| Crystal | Symmetry | Functional | Remark | Result |
|---|---|---|---|---|
| Fm-3m RbF(100) on P212121 BaSiO3(001) | - | r2SCAN+rVV10 | - | separation work 0.395 J m-2; shortest interatomic distance across the interface 2.66 Å; interface dipole -1.04 eV |
| Pb/CdSe (10-10) Schottky contact | - | r2SCAN with HSE06 band edges | this method failed a lab check: a barrier's change between two contacts on one III–V crystal; this method failed a lab check: a barrier's change between two nitrides or other such compounds on Si or Ge | φ_Bn -0.171 eV; φ_Bp 1.59 eV |
| Fm-3m TaC (100)/Fm-3m NaBr (100) interface | - | r2SCAN+rVV10 with HSE06 band edges | this method failed a lab check: a barrier's change between two metals on one substrate | φ_Bn 1.75 eV; φ_Bp 3.59 eV |
| W6RuC7 | P-6m2 | GGA-PBEsol | - | bulk elastic modulus 403 GPa |
| P63mc CdS (10-10) deposited on R3m InSe (0001) | - | r2SCAN+rVV10 | - | separation work 0.317 J m-2; shortest interatomic distance across the interface 3.05 Å; interface dipole 0.722 eV |
| P21/m Zn3Mo2O9 (101) deposited on P2/c ScTaO4 (11-1) | - | r2SCAN+rVV10 | - | separation work 0.923 J m-2; shortest interatomic distance across the interface 1.97 Å; interface dipole 0.0368 eV |
| P42/mnm IrO2(100) on P-3m1 CaMg2N2(0001) | - | r2SCAN+rVV10 with HSE06 band edges | this method failed a lab check: a barrier's change between two metals on one substrate | φ_Bn 1.43 eV; φ_Bp 1.87 eV |
| P63/mmc Ti (0001) deposited on Fm-3m K2Te (111) | - | r2SCAN+rVV10 | this method failed a lab check: work of separation | separation work 0.834 J m-2 |
| Ag in Cu at 550 K | - | r2SCAN meta-GGA | - | grain boundary segregation free energy -0.374 eV; GB segregation energy at the energetically preferred site -0.613 eV; lattice volume expansion per solute atom 6.21 Å³ |
| I-42d ZnSnP2 (110)/I-42d CuGaSe2 (110) interface | - | r2SCAN+rVV10 with HSE06 band edges | - | barrier height for holes going from ZnSnP2 to CuGaSe2 -0.00864 eV; barrier height for electrons going from CuGaSe2 to ZnSnP2 0.345 eV |
| ZrS3/antimonene heterobilayer | - | HSE06 with r2SCAN's spin-orbit shift | - | theoretical energy gap of antimonene 1.47 eV; theoretical energy gap of ZrS3 2.01 eV |
| Cd16O3S13 | P-4m2 | r2SCAN+rVV10 | - | shear modulus of elasticity 17 GPa; modulus of elasticity in tension 47 GPa |
| F-43m GaSb (110) deposited on Pnma SnSe (100) | - | r2SCAN+rVV10 | - | separation work 0.299 J m-2; shortest interatomic distance across the interface 2.48 Å; interface dipole 0.835 eV |
| Fm-3m Ar (110)/F-43m ZnTe (110) interface | - | r2SCAN+rVV10 with HSE06 band edges | - | barrier height for holes going from Ar to ZnTe -5.76 eV; barrier height for electrons going from ZnTe to Ar 2.62 eV |
| Al/BP (001) Schottky contact | - | r2SCAN with HSE06 band edges | this method failed a lab check: a barrier's change between two contacts on one III–V crystal; this method failed a lab check: a barrier's change between two nitrides or other such compounds on Si or Ge | φ_Bn 0.854 eV; φ_Bp 1.09 eV |
| SrTiO3/NaSbO3 on NdGaO3(001) | - | a dielectric-dependent hybrid with spin–orbit coupling | - | barrier height for holes going from SrTiO3 to NaSbO3 1.16 eV; theoretical energy gap of SrTiO3 3.52 eV; theoretical energy gap of NaSbO3 3.60 eV |